According to r²SCAN, barium metavanadate (BaV2O6) [C222] has a mean Bader charge (Ba) of 1.69 e, a mean Bader charge (V) of 2.26 e and a mean Bader charge (O) of -1.04 e.